C6Nb5Ta2Ti [Amm2]
functional: r²SCAN
average distance d_avg from Nb to the 5 nearest atoms: 2.203 Å

Nb2O5 [C2/m]
functional: HSE
average distance d_avg from Nb to the 5 nearest atoms: 1.921 Å